Computed values

Compound  System  Method  Remark  Result
hydrogenated a-Si containing 10 atomic percent hydrogen (represented by H12Si108)  reaction Si-Si + NH3 → Si-NH2 + H-Si of one molecule with one Si-Si bond, at one 2.49 Å bond picked for a low transition state, with the attacked Si bonded to 4 Si, and the leaving Si to 4 Si at angles of 82°, 111° and 132° to the bond, with the molecule beside it, before it reacts  r2SCAN+rVV10  a learned potential made the glass  Bader charge on the attacked Si atom -0.07 e; partial charge (Bader) on the leaving Si -0.03 e; AIM charge on the nitrogen atom from the reactant molecule -1.21 e; Bader charge on the transferred H atom 0.39 e
low-k organosilicate glass (SiCOH) with a 1:1 CH3:Si ratio (Si22C22O33H66 supercell)  reaction Si-O + NH3 → Si-NH2 + H-O of one molecule with one Si-O bond, unreacted molecule next to one representative bond, d(Si–O) = 1.62 Å, ∠Si–O–Si = 150°, attacked Si bound to 3 O + 1 C, leaving O to 2 Si  r2SCAN+rVV10  the glass is a bond-switching model  Bader charge on the attacked Si atom 3.16 e; partial charge (Bader) on the leaving O -1.65 e; AIM charge on the nitrogen atom from the reactant molecule -1.17 e; Bader charge on the transferred H atom 0.39 e
amorphous ZrSiO4  reaction Si-O + H2O → Si-OH + H-O of one molecule with one Si-O bond, at one 1.58 Å bond picked as typical, with the attacked Si bonded to 4 O, and the leaving O to 1 Si and 1 Zr at an angle of 140° to the bond, before the molecule comes  r2SCAN+rVV10  a learned potential made the glass  Bader charge on the attacked Si atom 3.24 e; partial charge (Bader) on the leaving O -1.46 e
HfSiO4 (amorphous)  reaction Si-O + H2 → Si-H + H-O of one molecule with one Si-O bond, at one 1.59 Å bond picked for a low transition state, with the attacked Si bonded to 4 O, and the leaving O to 1 Si and 1 Hf at an angle of 103° to the bond, at the transition state  r2SCAN+rVV10  a learned potential made the glass; the attacked bond doesn't fully break  Bader charge on the attacked Si atom 3.21 e; partial charge (Bader) on the leaving O -1.42 e; net Bader charge on the reacting molecule's attacking H -0.53 e; Bader charge on the transferred H atom 0.49 e
Hf2Si2O5N2 (amorphous)  reaction Si-O + HF → Si-F + H-O of one molecule with one Si-O bond, product of the attack on Si with 3 O and 1 N neighbours, at one 1.62 Å bond chosen for a low-lying transition state, the departing O joined to 2 Si at 132° to the bond  r2SCAN+rVV10  a learned potential made the glass; other bonds change too; the molecule splits at another bond first; the attacked bond doesn't fully break  Bader charge on the attacked Si atom 3.22 e; partial charge (Bader) on the leaving O -1.53 e; AIM charge on the fluorine atom from the reactant molecule -0.86 e; Bader charge on the transferred H atom 0.67 e
methylated silica glass (SiCOH) with three Si atoms for every two methyl groups (simulation cell Si27C18O45H54)  reaction Si-CH3 + NH3 → Si-NH2 + CH4 of one molecule with one Si-CH3 bond, at one 1.83 Å bond picked for a low product, with the attacked Si bonded to 3 O and 1 C, and the leaving C to 3 H and 1 Si at angles of 110°, 111° and 113° to the bond, in the product  r2SCAN+rVV10  the glass is a bond-switching model  Bader charge on the attacked Si atom 3.23 e; AIM charge on the nitrogen atom from the reactant molecule -1.68 e
amorphous SiBCN network in which 8% of the atoms are hydrogen (simulation cell Si28B24N54C8H10)  reaction Si-C + HF → Si-F + H-C of one molecule with one Si-C bond, one representative site, still adsorbate-free, r(Si–C) = 1.96 Å, first shell of attacked Si: 3 N + 1 C, of leaving C: 1 B + 3 Si, at 80°, 108° and 134° from the C–Si bond  r2SCAN+rVV10  the glass is a bond-switching model  Bader charge on the attacked Si atom 2.97 e; partial charge (Bader) on the leaving C -2.66 e
hydrogenated amorphous silicon carbon nitride (SiCN:H) with 39 at.% H (model composition Si36N22C28H54)  reaction Si-H + H2S → Si-SH + H2 of one molecule with one Si-H bond, at one 1.49 Å bond picked as typical, with the attacked Si bonded to H at 1.49, N at 1.74, N at 1.75 and C at 1.88 Å, and the leaving H to 1 Si, at the transition state  r2SCAN+rVV10  the glass is a bond-switching model  Bader charge on the attacked Si atom 2.83 e; partial charge (Bader) on the leaving H -0.27 e; AIM charge on the sulfur atom from the reactant molecule -0.46 e; Bader charge on the transferred H atom 0.12 e
Zn2SiO4 (amorphous)  reaction Si-O + H2O → Si-OH + H-O of one molecule with one Si-O bond, at one 1.65 Å bond picked as typical, with the attacked Si bonded to 4 O, and the leaving O to 1 Si and 2 Zn at angles of 117° and 134° to the bond, in the product  r2SCAN+rVV10  a learned potential made the glass; other bonds change too  Bader charge on the attacked Si atom 3.21 e; partial charge (Bader) on the leaving O -1.28 e; AIM charge on the oxygen atom from the reactant molecule -1.50 e; Bader charge on the transferred H atom 0.64 e
amorphous silicon oxycarbide with 9% C and no H (modelled as Si42C10O64)  reaction Si-C + NH3 → Si-NH2 + H-C of one molecule with one Si-C bond, at one 1.94 Å bond picked for a low transition state, with the attacked Si bonded to 3 O and 1 C, and the leaving C to 4 Si at angles of 106°, 110° and 114° to the bond, before the molecule comes  r2SCAN+rVV10  the glass is a bond-switching model  Bader charge on the attacked Si atom 3.09 e; partial charge (Bader) on the leaving C -2.74 e
hydrogenated amorphous silicon carbon nitride (SiCN:H) with 21 at.% H (model composition Si46N32C26H28)  reaction Si-H + HF → Si-F + H2 of one molecule with one Si-H bond, at one 1.47 Å bond picked for a low transition state, with the attacked Si bonded to 1 H, 2 N and 1 C, and the leaving H to 1 Si, at the transition state  r2SCAN+rVV10  the glass is a bond-switching model; other bonds change too; the highest of 3 saddles; the H passes by way of another atom; a higher saddle may lie on the way  Bader charge on the attacked Si atom 2.86 e; partial charge (Bader) on the leaving H -0.45 e; AIM charge on the fluorine atom from the reactant molecule -0.82 e; Bader charge on the transferred H atom 0.39 e
Si-rich hydrogenated amorphous silicon nitride (a-SiN:H, 13 at.% H, Si52N56H16 supercell)  reaction Si-Si + HF → Si-F + H-Si of one molecule with one Si-Si bond, at one 2.44 Å bond picked for a low product, with the attacked Si bonded to 3 N and 1 Si, and the leaving Si to 3 N and 1 Si at angles of 90°, 114° and 119° to the bond, with the molecule beside it, before it reacts  r2SCAN+rVV10  the glass is a bond-switching model  Bader charge on the attacked Si atom 2.31 e; partial charge (Bader) on the leaving Si 2.28 e; AIM charge on the fluorine atom from the reactant molecule -0.81 e; Bader charge on the transferred H atom 0.64 e